Computed values

formula  space group  theory  result
BaSi5  Imma  r2SCAN+rVV10  net transport spin polarization along the majority-spin direction 0.0 %; Fermi velocity (RMS average) 8.29 10⁵ m/s; smallest principal value of the plasma frequency tensor 1.92 eV; resistivity–mean free path product 21.9 10⁻¹⁶ Ω m²; ρ × λ (best axis) 9.1 10⁻¹⁶ Ω m²; resistivity × electron MFP, worst axis 80.0 10⁻¹⁶ Ω m²
LaMgPt  P6̄2m  r²SCAN  net transport spin polarization along the majority-spin direction 0.0 %; smallest principal value of the plasma frequency tensor 2.81 eV; highest Drude plasma frequency along any direction 3.89 eV; resistivity–mean free path product 17.8 10⁻¹⁶ Ω m²; ρ × λ (best axis) 12.2 10⁻¹⁶ Ω m²; resistivity × electron MFP, worst axis 23.2 10⁻¹⁶ Ω m²
Zr2Ni2Sn  P4/mbm  r²SCAN  net transport spin polarization along the majority-spin direction 0.0 %; smallest principal value of the plasma frequency tensor 2.43 eV; highest Drude plasma frequency along any direction 5.34 eV; resistivity–mean free path product 16.7 10⁻¹⁶ Ω m²; ρ × λ (best axis) 8.1 10⁻¹⁶ Ω m²; resistivity × electron MFP, worst axis 36.1 10⁻¹⁶ Ω m²
In5N3  P3m1  r2SCAN+rVV10  net transport spin polarization along the majority-spin direction 0.0 %; Fermi velocity (RMS average) 7.55 10⁵ m/s; smallest principal value of the plasma frequency tensor 1.22 eV; resistivity–mean free path product 31.6 10⁻¹⁶ Ω m²; ρ × λ (best axis) 21.7 10⁻¹⁶ Ω m²; resistivity × electron MFP, worst axis 337.1 10⁻¹⁶ Ω m²
YZn₂  Imma  r²SCAN  net transport spin polarization along the majority-spin direction 0.0 %; smallest principal value of the plasma frequency tensor 3.73 eV; highest Drude plasma frequency along any direction 4.73 eV; resistivity–mean free path product 15.4 10⁻¹⁶ Ω m²; ρ × λ (best axis) 13.0 10⁻¹⁶ Ω m²; resistivity × electron MFP, worst axis 17.7 10⁻¹⁶ Ω m²
ordered Sr₀.₅Ca₀.₅Cu₂Ga  R3̄m  r2SCAN+rVV10  net transport spin polarization along the majority-spin direction 0.0 %; Fermi velocity (RMS average) 7.58 10⁵ m/s; smallest principal value of the plasma frequency tensor 2.61 eV; resistivity–mean free path product 12.4 10⁻¹⁶ Ω m²; ρ × λ (best axis) 9.3 10⁻¹⁶ Ω m²; resistivity × electron MFP, worst axis 36.0 10⁻¹⁶ Ω m²
NaMg₅As  P4/nmm  r2SCAN+rVV10  net transport spin polarization along the majority-spin direction 0.0 %; Fermi velocity (RMS average) 6.10 10⁵ m/s; smallest principal value of the plasma frequency tensor 1.72 eV; resistivity–mean free path product 19.2 10⁻¹⁶ Ω m²; ρ × λ (best axis) 13.9 10⁻¹⁶ Ω m²; resistivity × electron MFP, worst axis 83.8 10⁻¹⁶ Ω m²
ScIrAl₅  P4/mmm  r²SCAN  net transport spin polarization along the majority-spin direction 0.0 %; smallest principal value of the plasma frequency tensor 3.70 eV; highest Drude plasma frequency along any direction 5.19 eV; resistivity–mean free path product 16.5 10⁻¹⁶ Ω m²; ρ × λ (best axis) 14.0 10⁻¹⁶ Ω m²; resistivity × electron MFP, worst axis 25.8 10⁻¹⁶ Ω m²